DFT results

At the rev-vdW-DF2 level, the reaction CH3OH* → CH3* + OH* on Ru(0001) precovered with 1.9 (MeCp) per nm² (1.59 nm² cell) (remark: not checked against measurements) shows a reaction energy (each species adsorbed separately) of -0.97 eV. At the r2SCAN+rVV10 level, the etch step *Pd + *F → PdF(g) (the Pd is an adatom, and takes F from the terrace) on Pd(111) with a terrace F coverage of 1.0 nm⁻² (lateral cell area of 1.05 nm²) (remark: not checked against measurements; r2SCAN+rVV10's magnetism here may be an artefact) shows a reaction energy (to the adsorbed products, before desorption) of -0.09 eV.